Computed values

Ba2GeO4 [I4/mmm, No. 139], Na-for-Ba substitution, 1 in 10
functional: revTPSS
net spin moment of the cell: 0.979 μB
largest spin moment on one atom: 0.051 μB

Ti3CrN4 [Pmmm, No. 47], neutral N vacancy (site 3 of 3), 32-atom cell
functional: r²SCAN
remark: doubtful
net spin moment of the cell: 8.299 μB

SnS2 [I41/amd, No. 141], Lu-for-Sn substitution, 1 in 8
functional: HSE
remark: doubtful
net spin moment of the cell: 0.000 μB
largest spin moment on one atom: 0.000 μB

PtAuCu6 [P4/mmm, No. 123], Fe-for-Pt substitution, 1 in 4
functional: r²SCAN+rVV10
net spin moment of the cell: 2.822 μB
largest spin moment on one atom: 3.034 μB